Computed values

Q: What does r2SCAN give for CaHgO2 [P63/mmc]?
A: The average electron effective mass is 0.59 m_e.